{"compound": "KTlBaCl6", "space_group": "P-31c", "method": "r²SCAN+rVV10", "nearest neighbours (Tl–Cl) [Å]": 2.61, "nearest neighbours (Ba–Cl) [Å]": 3.08, "nearest neighbours (K–Cl) [Å]": 3.10}
{"compound": "CeAg2SnBr8", "space_group": "P2/m", "method": "r²SCAN+rVV10", "nearest neighbours (Ag–Br) [Å]": 2.76, "nearest neighbours (Sn–Br) [Å]": 2.78, "nearest neighbours (Ce–Br) [Å]": 2.84}
{"compound": "Cu2MoS4", "space_group": "#111", "method": "r²SCAN+rVV10", "nearest neighbours (Mo–S) [Å]": 2.23, "nearest neighbours (Cu–S) [Å]": 2.29}
{"compound": "CaAg2SnS4", "space_group": "#23", "method": "r²SCAN", "nearest neighbours (Sn–S) [Å]": 2.41, "nearest neighbours (Ag–S) [Å]": 2.45, "nearest neighbours (Ca–S) [Å]": 2.87}
{"compound": "AgAu6Ga", "space_group": "#38", "method": "r²SCAN", "nearest neighbours (Au–Au) [Å]": 2.86, "nearest neighbours (Au–Ga) [Å]": 2.87, "nearest neighbours (Ag–Au) [Å]": 2.88}
{"compound": "K2MoBr6", "space_group": "#87", "method": "r²SCAN+U+rVV10", "nearest neighbours (Mo–Br) [Å]": 2.53, "nearest neighbours (K–Br) [Å]": 3.39}
{"compound": "TiNb2Bi", "space_group": "#63", "method": "r²SCAN", "nearest neighbours (Ti–Nb) [Å]": 2.82, "nearest neighbours (Nb–Nb) [Å]": 2.86, "nearest neighbours (Ti–Bi) [Å]": 2.93}
{"compound": "HfTaC2", "space_group": "#166", "method": "r²SCAN", "nearest neighbours (Ta–C) [Å]": 2.24, "nearest neighbours (Hf–C) [Å]": 2.30}
{"compound": "Na3PtO4", "space_group": "#13", "method": "r²SCAN", "nearest neighbours (Pt–O) [Å]": 1.95, "nearest neighbours (Na–O) [Å]": 2.25}
{"compound": "Cu2HfS3", "space_group": "#12", "method": "r²SCAN", "nearest neighbours (Cu–S) [Å]": 2.22, "nearest neighbours (Hf–S) [Å]": 2.44}
{"compound": "Y2TiIr3", "space_group": "#194", "method": "r²SCAN", "nearest neighbours (Ti–Ir) [Å]": 2.60, "nearest neighbours (Y–Ir) [Å]": 2.96}
{"compound": "Pb3Cd3(BO3)4", "space_group": "#176", "method": "r²SCAN", "nearest neighbours (B–O) [Å]": 1.36, "nearest neighbours (Cd–O) [Å]": 2.22, "nearest neighbours (Pb–O) [Å]": 2.30}
{"compound": "BaIn2P2", "space_group": "#194", "method": "r²SCAN+rVV10", "nearest neighbours (In–P) [Å]": 2.65, "nearest neighbours (Ba–P) [Å]": 3.20}
{"compound": "Ba3Ti2O6", "space_group": "I4/mmm", "method": "r²SCAN+U", "nearest neighbours (Ti–O) [Å]": 1.91, "nearest neighbours (Ba–O) [Å]": 2.78}
{"compound": "Ag2SnCl4", "space_group": "I41/amd", "method": "r²SCAN+rVV10", "nearest neighbours (Ag–Cl) [Å]": 2.64, "nearest neighbours (Sn–Cl) [Å]": 2.82}
{"compound": "Y2Mn3Si5", "space_group": "Cm", "method": "r²SCAN", "nearest neighbours (Mn–Si) [Å]": 2.33, "nearest neighbours (Y–Si) [Å]": 2.90}
{"compound": "Ti5AlSb2", "space_group": "I4/mcm", "method": "r²SCAN", "nearest neighbours (Al–Al) [Å]": 2.60, "nearest neighbours (Ti–Ti) [Å]": 2.60, "nearest neighbours (Ti–Al) [Å]": 2.74, "nearest neighbours (Ti–Sb) [Å]": 2.74}
{"compound": "ScTi2Ir3", "space_group": "P4/mmm", "method": "r²SCAN", "nearest neighbours (Ti–Ir) [Å]": 2.62, "nearest neighbours (Sc–Ir) [Å]": 2.88}
{"compound": "SrAgGa2Sn", "space_group": "Imm2", "method": "r²SCAN", "nearest neighbours (Ag–Ga) [Å]": 2.63, "nearest neighbours (Ga–Ga) [Å]": 2.64, "nearest neighbours (Ga–Sn) [Å]": 2.70, "nearest neighbours (Sr–Ga) [Å]": 3.45}
{"compound": "β'-Mo9O26", "method": "r²SCAN+U", "nearest neighbours (Mo–O) [Å]": 1.70}
{"compound": "Sc10Ge3Si3", "space_group": "#189", "method": "r²SCAN", "nearest neighbours (Sc–Ge) [Å]": 2.72, "nearest neighbours (Sc–Si) [Å]": 2.72}
{"compound": "MnSi2", "space_group": "P4/mmm", "method": "r²SCAN", "nearest neighbours (Si–Si) [Å]": 2.35, "nearest neighbours (Mn–Si) [Å]": 2.38}
{"compound": "TiMnIrSn", "space_group": "#216", "method": "r²SCAN", "nearest neighbours (Mn–Sn) [Å]": 2.74, "nearest neighbours (Ti–Ir) [Å]": 2.74}
{"compound": "Mg5Pd6Sn", "space_group": "#65", "method": "r²SCAN", "nearest neighbours (Mg–Pd) [Å]": 2.73, "nearest neighbours (Pd–Sn) [Å]": 2.76}
{"compound": "LaIrIn", "space_group": "#189", "method": "r²SCAN", "nearest neighbours (Ir–In) [Å]": 2.80, "nearest neighbours (La–Ir) [Å]": 3.10}
{"compound": "MnCr4Te8", "space_group": "#166", "method": "r²SCAN+rVV10", "nearest neighbours (Cr–Te) [Å]": 2.72, "nearest neighbours (Mn–Te) [Å]": 2.80}
{"compound": "MgTe2", "space_group": "#58", "method": "r²SCAN+rVV10", "nearest neighbours (Te–Te) [Å]": 2.76, "nearest neighbours (Mg–Te) [Å]": 2.92}
{"compound": "Y2TiIr2", "space_group": "#15", "method": "r²SCAN", "nearest neighbours (Ti–Ir) [Å]": 2.50, "nearest neighbours (Y–Ir) [Å]": 2.98}
{"compound": "CuInTiS3", "space_group": "#63", "method": "r²SCAN", "nearest neighbours (Cu–S) [Å]": 2.24, "nearest neighbours (Ti–S) [Å]": 2.48, "nearest neighbours (In–S) [Å]": 3.00}
{"compound": "Ba2PtZn3Ga4", "space_group": "#115", "method": "r²SCAN", "nearest neighbours (Pt–Ga) [Å]": 2.56, "nearest neighbours (Zn–Ga) [Å]": 2.56, "nearest neighbours (Ba–Zn) [Å]": 3.46}
{"compound": "LaYAuZn", "space_group": "#216", "method": "r²SCAN", "nearest neighbours (La–Zn) [Å]": 3.19, "nearest neighbours (Y–Au) [Å]": 3.19}
{"compound": "NaNi2(SeO4)2(OH)·H2O", "space_group": "#8", "method": "r²SCAN+U", "nearest neighbours (H–O) [Å]": 0.97, "nearest neighbours (Se–O) [Å]": 1.62, "nearest neighbours (Ni–O) [Å]": 1.99, "nearest neighbours (Na–O) [Å]": 2.40}